Simulation summary

* Sc<sub>2</sub>Si<sub>4</sub>O<sub>11</sub> (P-1): HSE06+D3 calculated bandgap energy 6.08 eV
* TlCs<sub>3</sub>F<sub>6</sub> (I4/mmm): DD-RSH-CAM calculated bandgap energy 8.51 eV
* Ni<sub>3</sub>Pt<sub>3</sub>GeSi<sub>2</sub> (I-4m2), at 6 GPa: MS2 calculated bandgap energy 0.00 eV
* laitakarite (Bi<sub>4</sub>Se<sub>3</sub>), +2.4% uniaxial strain along [11-20]: HSE06+D3(BJ) calculated bandgap energy 0.00 eV